{"compound": "hafnium dioxide", "space_group": "Pca2_1", "system": "C-La pair (C_{O}–La_{Hf}), charge state +1, 4-fold coordinated O site, C1 symmetry", "method": "PBEsol at r2SCAN's lattice", "average C–O bond length over 2 bonds to the defect C [Å]": 1.493}